Simulation summary

- Ti5Ga (space group Cmmm): HSE06 density of electronic states g(E) within roughly 0.2 eV on either side of the Fermi level 0.865 states/eV per atom, Voigt–Reuss–Hill shear modulus 60.58 GPa, Hill-averaged Young's modulus 156.4 GPa, Poisson's ratio (Voigt–Reuss–Hill average) 0.291, aggregate compressional wave velocity VP 6.309 km/s, transverse wave speed cT in a polycrystalline solid 3.425 km/s